Calculated properties

r2SCAN run on RbNaF2 [P4/nmm] finished: theoretical band gap = 6.46 eV
HSE06 run on BaCo2S3 [Cmcm] finished: theoretical band gap = 1.89 eV
HSE06 run on KEu4S5 [C2/m] finished: theoretical band gap = 0.00 eV
HSE06 run on SrCaNiWO6 [Pc] finished: theoretical band gap = 4.43 eV